We ran RPBE//rev-vdW-DF2 on the reaction Ni(iPr-dad)2* → Ni(CH3CH(CH3)NCHCHNC(CH3)CH3)(iPr-dad)* + H* on Ni/Si-terminated NiSi(111) precovered with 13.0 Si per nm² (1.54 nm² cell, iPr-dad: 1,4-diisopropyl-1,4-diazabutadiene) (remark: the search may have missed a lower arrangement of the layer) and found that its transition-state energy relative to the gas-phase reactant is 1.53 eV.
When W in place of one Si atom 1.5 Å below the Si-terminated CoSi2(111) surface is calculated with rev-vdW-DF2 (remark: this method missed its lab check on pure metals; the thin clean slab is slightly more stable with its upper planes slid), the substitution energy of W for Si relative to bulk W and bulk Si is 1.02 eV and the seg. energy (ref. like site at depth 6.1 Å, negative favors this site) is 0.19 eV.
When the third intermediate in the aqueous cleavage of the Si-N bond of Si(NH2)(OH)2-N(SiH3)2 (a cluster model of silicon nitride) by OH⁻ (3 further explicit waters, etchant at 1 mol/L, associative path; at this point: adduct) is calculated with ωB97M-V/SMD//B3LYP-D4, the WBI of the Si–N bond to the leaving group is 0.58, the q_IAO(central Si) is 1.78 e and the IAO charge on the leaving N is -1.33 e.
When TiI4 adsorbed on a β-Si3N4(0001) surface terminated with 6.0 NH2 nm⁻² and 6.0 NH nm⁻² (molecularly adsorbed at 0.67 per nm²) is calculated with ωB97M-V//r2SCAN+rVV10 (remark: not checked against measurements; a bond of the surface opens), the adsorption energy, defined as E(adsorbate/surface) − E(surface) − E(free adsorbate) is -1.11 eV.
When bis(ethylcyclopentadienyl)ruthenium adsorbed on a full inhibitor layer of aniline (bound by aniline + OH* → C6H6N* + H2O; 4.2 per nm²) on amorphous HfO2 with 6.7 OH/nm² (in-plane cell area 1.19 nm²) is calculated with HSE06-D3(BJ)//r2SCAN+rVV10 (remark: not checked against measurements; one patch of a glass that a learned potential made), the adsorption energy for molecular (undissociated) adsorption, negative if favourable is -0.84 eV.
We ran r2SCAN+rVV10 on tetragonal (P42/nmc) Hf0.5Zr0.5O2 with Y on 6.25% of the cation sites, compensating vacancies on 1.56% of the O sites and uncompensated vacancies on 3.12% of the O sites (stress-free, one quasi-random Hf15Zr15Y2O61 cell) (remark: not checked against measurements) and found that its calculated E_g (counting any defect levels) is 1.26 eV.
We ran r2SCAN on a Zn atom (bonded to 4 O; 2.86 Å from the defect) at interstitial H (charge +1; as a hydroxyl; nearest metals Zn at 2.5 Å, In at 2.6 Å, Ga at 2.9 Å, Zn at 2.9 Å and Zn at 3.1 Å) in amorphous InGaZnO4 (cooled at 3 K/ps) (remark: such values missed their lab check; a learned potential made the glass; includes a lasting rearrangement of the glass; the sign means little, as η is near 1) and found that its C_Q (e²qQ/h) of ⁶⁷Zn is 41.8 MHz and its electric-field-gradient (EFG) asymmetry η is 0.92.
We ran scalar-relativistic PBE0 on an isolated neutral As–Ag atom pair (lowest state found, referenced to the free atoms) (remark: not checked against measurements) and found that its E_int at R = 1.4 Å is 26.24 eV, its E_int at R = 1.5 Å is 16.18 eV, its E_int at R = 1.6 Å is 9.681 eV, its E_int at R = 1.8 Å is 2.713 eV, its E_int at R = 2 Å is -0.191 eV and its E_int at R = 2.2 Å is -1.297 eV.
We ran LAK on r2SCAN geometries on a Zn atom (bonded to 4 O; 2.50 Å from the defect) at an O vacancy holding two H (charge 0; as two H on metals; the missing O was bonded to 3 In and 1 Ga; nearest metals Ga at 1.8 Å, In at 2.3 Å, In at 2.7 Å, In at 2.7 Å and In at 3.4 Å) in amorphous In-Ga-Zn-O (In:Ga:Zn = 3:1:1) (remark: such values missed their lab check; a learned potential made the glass) and found that its C_Q (e²qQ/h) of ⁶⁷Zn is -27.3 MHz.
We ran LDA on TiO2 (α-PbO2 prototype, 8 f.u.) with 2 Y-for-Ti and 1 W-for-Ti substitutions (most stable configuration found, fully relaxed cell) (remark: the same calculation in r2SCAN+rVV10 missed its lab check; the α-PbO2-type cell is partly reconstructed; these methods wrongly put other TiO2 phases below rutile; the α-PbO2-type cell's phonons weren't tested) and found that its total energy with respect to the rutile phase is -250.8 meV per formula unit.
We ran ωB97M-V//ωB97X-D3(BJ) on the gas-phase dissociation nPrSH⁺ → CH3CH2CH2S⁺ (rearranged) + H (parent molecule: 1-propanethiol) (remark: not checked against measurements) and found that its dissociation energy D_0 is 1.47 eV.
When an O atom (bonded to 3 Ga at 1.85 to 1.96 Å) (the lower in coupling of 2 such) in amorphous-phase Ga2O3 (quenched, defect-free, sample ID 2) is calculated with r2SCAN with semicore states (remark: such values missed their lab check; a learned potential made the glass; the sign means little, as η is near 1), the ¹⁷O NMR quadrupolar coupling parameter C_Q is 3.55 MHz.
We ran PBEsol + Landauer transport on Cu occupying Al sites at a symmetric tilt boundary in CsCl-type NiAl (Σ = 5, boundary plane (310), tilt axis [001]) (1.29 solute atoms/nm²) (remark: the same calculation in r2SCAN missed its lab check on pure metals' clean boundaries; may not be converged) and found that its increase in resistance-area product over the clean boundary is -0.021 fΩ m², its specific resistance is 0.535 fΩ m², its mean electron reflection probability is 35.0 % and its Landauer conductance per unit area is 0.6543 ×10¹⁵ S/m².
We ran r2SCAN+rVV10 on an unsupported orthorhombic TiO2(001) film (α-PbO2 type, Pbcn, 10 cation layers) (4.5 x 5.5 x 4.9 Å reference cell for hkl, uncovered surfaces) (remark: not checked against measurements) and found that its surface stress σ_s parallel to the 4.54 Å side of the cell (+ tensile, − compressive) is 0.42 N/m, its surface stress in the in-plane direction orthogonal to the 4.54 Å edge of the surface cell (positive values tensile) is 0.47 N/m and its absolute value of the shear surface stress τ_xy with x parallel to the 4.54 Å lattice vector is 0.02 N/m.
We ran LC-ωPBE-D3(BJ)/SMD//B3LYP-D4 on aqueous Si-O scission with H3PO4 as the etching species (Si(OSiH3)2(OH)-OSiH3 cluster for SiO2) (with 3 extra explicit water molecules and 1 M etchant, via an associative route) (remark: this method missed its lab check; in ωB97M-V/SMD it lies below a neighboring minimum, so is no barrier from that side) and found that its relative Gibbs free energy of TS1 (Si-O bond forming and 2 H transfers, 25 °C, separated reactants set to zero) is 66.8 kJ mol⁻¹.
When a trivalent silicon defect bonded to two Si atoms and one O atom near the interface of La-doped HfO2/SiO2 on Si(001) (0.5 Å into the Si from interface 1, the upper (001) face of Si against SiO2, total charge 0, reaction: Si• + H2 → Si-H + H) is calculated with LC-ωPBE + transition-state theory with a kT/h prefactor (remark: one path at one site in one model; the released atom ends up bonded, not free; may include a change elsewhere in the stack; the same calculation in HSE06 missed its lab check), the order of magnitude, log10(k/s⁻¹), of the forward rate with zero-point vibrational energy correction at 125 °C is 2.9 and the order of magnitude, log10(k/s⁻¹), of the forward rate with zero-point vibrational energy correction at 400 °C is 7.2.